{"compound": "orthorhombic AsCa₄NTe", "space_group": "Cmcm", "method": "GGA-PBEsol", "remark": "doubtful", "static permittivity": 27.7}
{"compound": "monoclinic Al₃As₃GaP", "space_group": "Cm", "method": "r²SCAN", "static permittivity": 10.7}
{"compound": "Sc3InGaN5", "space_group": "R3m", "method": "GGA-PBEsol", "static permittivity": 45.2}
{"compound": "rhombohedral GaN (gallium nitride)", "space_group": "R3m", "system": "P = 7.5 GPa", "experimental value": "GaN (hexagonal, P63mc) at ambient pressure: static permittivity 9 (298 K)", "method": "GGA-PBEsol", "static permittivity": 9.9}
{"compound": "cubic F₆GaY", "space_group": "Fm-3m", "system": "-1% biaxial strain parallel to (001)", "method": "r²SCAN", "static permittivity": 5.7}
{"compound": "Ga3AlPAs3", "space_group": "Pmm2", "system": "+1.5% uniaxial strain along [010], other dimensions held", "method": "r²SCAN", "remark": "doubtful", "static permittivity": 12.4}
{"compound": "enargite-type copper thiophosphate", "method": "r²SCAN", "static permittivity": 9.9}
{"compound": "orthorhombic Bi₆Cd₄O₁₃", "space_group": "Amm2", "system": "using the Ca₄Bi₆O₁₃ cell parameters", "method": "GGA-PBEsol", "static permittivity": 28.4}
{"compound": "rhombohedral AgBa₂Br₆Li", "space_group": "R3", "method": "r²SCAN", "static permittivity": 9.2}
{"compound": "cubic MgMoO₆RaSr", "space_group": "F-43m", "method": "r²SCAN+D3(BJ)", "static permittivity": 27.9}
{"compound": "CaB2Se4", "space_group": "Cccm", "method": "GGA-PBEsol", "static permittivity": 10.1}
{"compound": "monoclinic Ga₂InN₆Sc₂Y", "space_group": "Cm", "system": "using the YInSc₂Al₂N₆ cell parameters", "method": "r²SCAN", "static permittivity": 50.0}
{"compound": "rhombohedral Bi₂CaO₆Zr", "space_group": "R3", "system": "P = 6 GPa", "method": "r²SCAN", "static permittivity": 37.7}
{"compound": "tetragonal Al₄As₃P", "space_group": "I-42m", "method": "GGA-PBEsol", "static permittivity": 11.3}
{"compound": "monoclinic AsCaFMgO₄", "space_group": "C2/c", "system": "P = 4 GPa", "method": "GGA-PBEsol", "static permittivity": 10.8}
{"compound": "monoclinic SrGa₂O₄ (strontium gallate)", "space_group": "P2₁", "experimental value": "SrGa2O4 (phase not stated): static permittivity 9.2 (ceramic, at microwave frequency, sintered at 1275 C)", "method": "r²SCAN+D3(BJ)", "static permittivity": 9.2}
{"compound": "monoclinic AlBeP₃Si", "space_group": "Cc", "method": "GGA-PBEsol", "static permittivity": 11.2}
{"compound": "orthorhombic KAuO₂ (potassium aurate)", "space_group": "Cmcm", "system": "+0.75% biaxial strain parallel to (001)", "method": "GGA-PBEsol", "static permittivity": 6.5}
{"compound": "monoclinic BrHK₂S", "space_group": "P2₁/m", "method": "GGA-PBEsol", "static permittivity": 6.0}
{"compound": "monoclinic AlFrS₂", "space_group": "C2/c", "system": "using the FrGaS₂ cell parameters", "method": "r²SCAN", "static permittivity": 7.2}
{"compound": "tetragonal Al₂MgSe₄", "space_group": "P-42m", "method": "GGA-PBEsol", "static permittivity": 8.4}
{"compound": "rhombohedral Ga₂HfMgO₆", "space_group": "R3", "system": "uniaxial strain ∥ [11-20]: +2.4%", "method": "r²SCAN", "static permittivity": 15.7}
{"compound": "LuSbO4", "space_group": "I41/a", "method": "r²SCAN+D3(BJ)-ATM", "static permittivity": 33.2}
{"compound": "hexagonal SrO (strontium oxide)", "space_group": "P6₃/mmc", "system": "initial symmetry P63/mmc", "experimental value": "SrO (Fm-3m): static permittivity 13", "method": "r²SCAN+D3(BJ)", "static permittivity": 9.2}
{"compound": "orthorhombic Mg₂Se₂SiTe₂", "space_group": "Fmm2", "method": "GGA-PBEsol", "static permittivity": 8.7}
{"compound": "orthorhombic Al₂GaN₃", "space_group": "Imm2", "system": "P = 10 GPa", "method": "GGA-PBEsol", "static permittivity": 8.6}
{"compound": "rhombohedral Cl₆InLaLiNa", "space_group": "R3", "method": "GGA-PBEsol", "static permittivity": 12.3}
{"compound": "tetragonal Ac₂Br₂SSe", "space_group": "P-4m2", "system": "+0.5% biaxial strain parallel to (001)", "method": "GGA-PBEsol", "static permittivity": 13.2}
{"compound": "cubic MgSnF₆ (magnesium hexafluorostannate)", "space_group": "Fm-3m", "method": "PBEsol+D3(BJ)-ATM", "static permittivity": 4.8}
{"compound": "orthorhombic YAlO₃ (yttrium orthoaluminate)", "space_group": "Pnma", "system": "uniaxial strain ∥ [100]: +1.2%", "experimental value": "unstrained YAlO3 (Pnma): static permittivity 16 (300 K, at 10 GHz)", "method": "r²SCAN+D3(BJ)", "static permittivity": 16.3}
{"compound": "B-tantalum pentoxide", "system": "P = 3 GPa", "experimental value": "Ta2O5 (phase not stated) at ambient pressure: static permittivity 25 (298 K, approximate)", "method": "r²SCAN", "static permittivity": 31.3}
{"compound": "LiNbO3-type ZnTiO3", "space_group": "R3c", "system": "-1.6% uniaxial strain along [1-100]", "experimental value": "unstrained ZnTiO3 (ilmenite, R-3): static permittivity 21 (ceramic, microwave, about 10 GHz)", "method": "GGA-PBEsol", "static permittivity": 35.8}